Computed values

1. GeO2 (P63/mmc): GGA-PBEsol calculated band gap 2.86 eV; vs observed: GeO2 (rutile, P42/mnm): band gap = 4.68 eV
2. AuInTe₂ (P3m1): GGA-PBEsol formation energy per atom -0.14 eV/atom
3. InS (P63/mmc): PBEsol+D3(BJ) (remark: doubtful: it includes the strain energy of another functional's geometry) formation energy per atom -0.59 eV/atom; vs observed: InS (Pnnm): formation enthalpy = -138.1 kJ/mol (298.15 K)
4. PtSeTe (P3m1): GGA-PBEsol near-Fermi-level density of states (DOS, window half-width ≈ 0.2 eV) 0.335 states/eV per atom, Fermi velocity averaged over the Fermi surface 5.409 10⁵ m/s
5. wurtzite CdO (P63mc), (11-20) surface, 3.6 Å film: HSEsol E_vac − E_CBM 4.25 eV
6. rhombohedral BiFeO3 (R3c), Ti substituting for Fe, 1 in 6: GGA-PBE ΔE_sub -4.62 eV
7. Fe₅Co₄Ni (P4/mmm): SevenNet-l3i5 (machine-learned potential) (remark: doubtful: it relaxed to a cell whose proportions differ from the given one's by over 8%) single-crystal elastic constant C44 130.4 GPa
8. ordered SrZr₀.₅Ti₀.₅O₃(100) surface (I4/m), 8.4 Å thick film: GGA-PBE calculated band gap 2.99 eV
9. magnesium silicon arsenide (MgSiAs₂) (P3m1): GGA-PBEsol near-Fermi-level density of states (DOS, window half-width ≈ 0.2 eV) 0.263 states/eV per atom, Fermi velocity averaged over the Fermi surface 2.994 10⁵ m/s, modulus of rigidity (Hill average) 10.92 GPa, VRH Young's modulus 30.68 GPa, single-crystal elastic constant C11 63.78 GPa, single-crystal elastic constant C12 54.00 GPa
10. Ge5Si (Imm2), (010) surface, 18.2 Å film, hydrogen-capped: PW91 E_vac − E_CBM 3.71 eV
11. ordered Sc₀.₅Al₀.₅N (P4̄m2): r²SCAN calculated band gap 2.50 eV
12. MoGeSi(100) surface (Pmn2₁), 5.1 Å thick film: r²SCAN workfunction 4.65 eV